| Formula | Symmetry | System | Functional | Remark | Result |
|---|---|---|---|---|---|
| KDyS2 | R-3m | - | DFT (LDA) | - | electronic density of states near the Fermi level (within about 0.2 eV) 3.690 states/eV per atom; mean Fermi speed 0.176 10⁵ m/s; electron spin polarization in an energy window around EF -100 %; largest local magnetic moment (spin contribution) 4.807 μB |
| W4Ta | C2/m, monoclinic | +2.4% (001) biaxial strain | DFT-PBE | - | electronic density of states near the Fermi level (within about 0.2 eV) 0.382 states/eV per atom; total energy per atom referenced to zero strain 25.98 meV atom⁻¹; average in-plane stress (tensile positive) 10.51 GPa |
| NbHf2N2 | R3m, rhombohedral | at the lattice parameters of Hf2ZrN2 | RPBE | doubtful: the average over energy may be far from the value at the Fermi level itself, and can even change the other way | electronic density of states near the Fermi level (within about 0.2 eV) 0.396 states/eV per atom |
| MoNbS4 | P-6m2, hexagonal | -1% axial strain in the [1-100] direction | DFT-r2SCAN | - | electronic density of states near the Fermi level (within about 0.2 eV) 0.413 states/eV per atom |